Computed values

| Formula | Symmetry | Case | Method | Remark | Result |
|---|---|---|---|---|---|
| cubic NdCu4Ag | F-43m, No. 216 | - | r²SCAN | - | volume 15.4 Å³/atom |
| tetragonal Ta3S2 | I4/mmm, No. 139 | - | r2SCAN+D4 | - | energy of formation -0.75 eV/atom |
| (2-1-11) trigonal Hf6C surface | P-31m, No. 162 | - | LDA | - | work function 4.12 eV |
| Al2Si2O7 | C2/c | (11-1) surface | r2SCAN+rVV10 | - | ionization energy 8.35 eV |
| monoclinic V5C2 | C2/c, No. 15 | - | r²SCAN | - | density 6.25 g/cm³; energy above competing phases 34 meV/atom; cohesive energy 5.94 eV/atom; states at Fermi level 0.39 per eV per atom |
| hexagonal HfFeGe | P-62m, No. 189 | - | r²SCAN | - | energy of formation -0.55 eV/atom |
| (112) tetragonal CeAuAl3 surface | I4mm, No. 107 | - | r²SCAN | - | adsorption energy of O by r2SCAN -2.287 eV; adsorption energy of OOH by r2SCAN 1.92 eV; adsorption energy of O less that of OOH by r2SCAN -4.20 eV |
| rhombohedral Mg16Sn15O45(NO3) | R3, No. 146 | - | r2SCANh | the magnetic order is undecided | largest atomic moment 0.33 μB; magnetisation 0.01 T |
| rhombohedral DySiO | R-3m, No. 166 | - | r²SCAN | 4f moments left out | net moment 0.00 μB/atom |
| (001) tetragonal La9Sb5O5 surface | P4/n, No. 85 | - | r²SCAN | on (001), next to La | energy of NH3's fragments side by side in r2SCAN -1.27 eV |
| monoclinic SrLaMgRuO6 | P21, No. 4 | - | HSE | - | calculated band gap 2.50 eV |
| Fe4Ga | I4/m | - | r²SCAN | - | volume 12.2 Å³/atom |
| (111) eta-Ti3Cu3O surface | - | - | r²SCAN | - | adsorption energy of CO by r2SCAN -2.452 eV |
| PaZr2 | P-6m2 | - | r2SCAN+rVV10 | - | bulk modulus 94 GPa |
| (02-21) rhombohedral Mg3MnNi8 surface | R3m, No. 160 | - | r²SCAN | - | surface energy 1.92 J/m2 |
| orthorhombic Mg2InSbN4 | Pmn21, No. 31 | - | r²SCAN | - | net moment 0.00 μB/atom |